First-principles data

rhombohedral S2W, uniaxial [11-20] strain of -0.5% by HSE06+D3(BJ) -> theoretical band gap 1.6 eV; vs experiment: unstrained S2W (3R, R3m): optical gap 2.07 eV
orthorhombic IrTaZr2 [Cmmm, No. 65] by DFT (LDA) -> electronic DOS in a window of about ±0.4 eV centered on the Fermi energy 0.923 states/eV per atom
orthorhombic LaPd4Zn [Cmmm, No. 65], ε_biax = -4.5% in the (100) plane by PET-OMat-S (machine-learned potential) (remark: without LO-TO splitting) -> maximum zone-center phonon frequency (no LO-TO splitting) 265 cm^-1
cubic CrIr3 [Pm-3m, No. 221], uniaxial [111] strain of +3% by MACE-MPA-0 (machine-learned potential) -> lowest q = 0 optical phonon frequency ν_opt (minus sign if imaginary) 83.83 cm^-1